crystal & space group & system & functional & remark & result \\
\hline
δ-MoN & P63mc & Fe substituting for Mo (site 1 of 2), 1 in 16 & DFT (PBEsol) & - & D(E) averaged from about 0.4 eV below to about 0.4 eV above E$_F$ 0.432 states/eV per atom; spin polarization ratio near the Fermi energy 0.05 %; M$_{tot}$ per cell 1.562 μ_B; maximum local spin moment 1.901 μ_B \\
Pd3NiSe8 & C2/m & Cl substituting for Se (site 2 of 3), 1 in 24 & rVV10 & - & D(E) averaged from about 0.4 eV below to about 0.4 eV above E$_F$ 0.478 states/eV per atom \\
SrPd$_3$Au$_2$ & P6/mmm, No. 191 & - & TASK & - & D(E) averaged from about 0.4 eV below to about 0.4 eV above E$_F$ 0.471 states/eV per atom \\
Ti$_4$WAl$_2$C$_3$ & R3m, No. 160 & - & v2-sregTM & - & D(E) averaged from about 0.4 eV below to about 0.4 eV above E$_F$ 0.346 states/eV per atom \\
MoRh6Sn & P4/mmm & - & DFT (PBEsol) & - & D(E) averaged from about 0.4 eV below to about 0.4 eV above E$_F$ 0.718 states/eV per atom \\
Pd$_3$Cu$_5$ & Cmmm, No. 65 & - & vdW-DF3-opt2 & - & D(E) averaged from about 0.4 eV below to about 0.4 eV above E$_F$ 0.536 states/eV per atom \\
YbCr$_2$Si$_2$ & I4/mmm, No. 139 & Zr$_{\mathrm{Yb}}$ defect, 1 of 5 replaced & optB86b-vdW & 4f moments left out & D(E) averaged from about 0.4 eV below to about 0.4 eV above E$_F$ 0.825 states/eV per atom; spin polarization ratio near the Fermi energy 16.20 %; M$_{tot}$ per cell 3.064 μ_B; maximum local spin moment 0.371 μ_B \\
CaAg$_2$In$_5$ & Immm, No. 71 & Zn$_{\mathrm{Ag}}$ defect, 1 of 6 replaced & DFT (PBEsol) & - & D(E) averaged from about 0.4 eV below to about 0.4 eV above E$_F$ 0.318 states/eV per atom \\
ordered LaAgSi$_{0.5}$Sn$_{0.5}$ & P3m1, No. 156 & - & hybrid DFT (HSE06) & - & D(E) averaged from about 0.4 eV below to about 0.4 eV above E$_F$ 0.175 states/eV per atom \\
Mg$_9$Zr$_3$ZnCu$_{23}$ & P31m, No. 157 & - & vdW-DF-cx & - & D(E) averaged from about 0.4 eV below to about 0.4 eV above E$_F$ 0.415 states/eV per atom \\
Ba$_2$Au$_3$Sn$_4$As & P$\bar{4}$m2, No. 115 & neutral As$_{\mathrm{Sn}}$ defect (site 3 of 3), 30-site supercell & DFT (LDA) & - & D(E) averaged from about 0.4 eV below to about 0.4 eV above E$_F$ 0.394 states/eV per atom \\
Sn$_4$Se$_4$S & Cm, No. 8 & - & revTPSS & - & D(E) averaged from about 0.4 eV below to about 0.4 eV above E$_F$ 0.438 states/eV per atom \\